tetragonal Ba3H5Rh in I4/mcm; HSE06; calculated VBM–CBM gap 0.65 eV
hexagonal BiFTe in P6_3mc; DD-RSH-CAM with spin-orbit coupling; calculated VBM–CBM gap 0.89 eV